orthorhombic Li3Pt6Al intermetallic [Cmmm] by r²SCAN => shear modulus 65 GPa, Young's modulus 174 GPa
tetragonal As2Be2ClLi3 [I4/mmm] by r²SCAN => shear modulus 32 GPa, Young's modulus 79 GPa
tetragonal ZnMn4O5 (zinc manganese oxide) [I-4] by r2SCAN+U => shear modulus 28 GPa, Young's modulus 79 GPa
RuRe2O6 [Pbcn] by r²SCAN => shear modulus 153 GPa, Young's modulus 387 GPa
S6O18 [R-3] by r2SCAN+D4 => shear modulus 7 GPa, Young's modulus 17 GPa
trigonal NaLiSrS2 (sodium lithium strontium sulfide) [P3m1] by r2SCAN+rVV10 => shear modulus 24 GPa, Young's modulus 61 GPa
Ti4MoNi3 [Cmmm] by r²SCAN => shear modulus 45.5 GPa, Young's modulus 125 GPa
B2 AuZn by r²SCAN => shear modulus 23 GPa, Young's modulus 64 GPa
orthorhombic PbMg2O4 (lead magnesium oxide) [Imma] by r²SCAN => shear modulus 64 GPa, Young's modulus 164 GPa
tetragonal B2SiTiW4 [I4/mcm] by r²SCAN => shear modulus 189 GPa, Young's modulus 470 GPa
cubic ScPtZn2 intermetallic [Fm-3m] by r²SCAN => shear modulus 44 GPa, Young's modulus 120 GPa
monoclinic IrV2O6 (iridium vanadium oxide) [C2/m] by r²SCAN => shear modulus 96 GPa, Young's modulus 253 GPa
VRh2Ir [P4/mmm] by r²SCAN => shear modulus 191 GPa, Young's modulus 473 GPa
rock-salt magnesium monosulfide by r²SCAN => shear modulus 58 GPa, Young's modulus 139 GPa
triclinic La2Fe2GaGe3 (lanthanum iron gallium germanide) [P1] by r²SCAN => shear modulus 59 GPa, Young's modulus 143 GPa
tetragonal Pd3Hg4 intermetallic [P4/mmm] by r2SCAN+rVV10 => shear modulus 20 GPa, Young's modulus 56.6 GPa
monoclinic AsNiO5V [C2/c] by r2SCAN+U => shear modulus 74 GPa, Young's modulus 189 GPa
cubic TiTaFe2 intermetallic [Fm-3m] by r²SCAN => shear modulus 91 GPa, Young's modulus 231 GPa
tetragonal MgIn2Te4 (magnesium indium telluride) [I-4] by r2SCAN+rVV10 => shear modulus 14 GPa, Young's modulus 37 GPa
monoclinic AgGaS2 (AGS) [P2_1/c] by r²SCAN => shear modulus 19 GPa, Young's modulus 49 GPa; vs observed: AgGaS2 (I-42d): shear modulus 19 GPa, Young's modulus 52 GPa
rhombohedral La2MoO6 (lanthanum molybdenum oxide) [R-3] by r²SCAN => shear modulus 27 GPa, Young's modulus 72 GPa
Rb2Ba2OTe2 [I4/mmm] by r²SCAN => shear modulus 13 GPa, Young's modulus 33 GPa
orthorhombic Rb2CrSe2 (rubidium chromium selenide) [Immm] by r2SCAN+rVV10 => shear modulus 16 GPa, Young's modulus 41 GPa
trigonal Ti4Mn4Al intermetallic [P3m1] by r²SCAN => shear modulus 64 GPa, Young's modulus 151 GPa